Formula  Space group  Case  Functional  Remark  Isotropic ¹¹⁵In hyperfine coupling a [MHz]  Axial ¹¹⁵In hyperfine coupling b (A∥ = a + 2b) [MHz]
c-indium oxide  -  (F$_\text{i}$ + Mg$_\text{In}$) complex, charge -1, spin 1/2, on the In site with 6 O at a mean 2.18 Å, about C1 symmetry, nucleus: In with 6 O at 2.13 to 2.26 Å, 2.26 Å from the atom with the most spin  r2SCAN on HSE06 geometries  a lower, rearranged state exists; the isotropic part lacks core polarization  -76.4  -2.43
zinc-blende indium phosphide  F$\bar{4}$3m  (V$_\text{P}$ + C$_\text{P}$) complex, charge +1, spin 1/2, about Cs symmetry, nucleus: In with 4 P at 2.55 to 2.58 Å, 4.1 Å from the atom with the most spin  r2SCAN on HSE06 geometries  this charge is never the stable one; the isotropic part lacks core polarization; in a test radical the isotropic part was over 25% off the all-electron value  39.6  4.16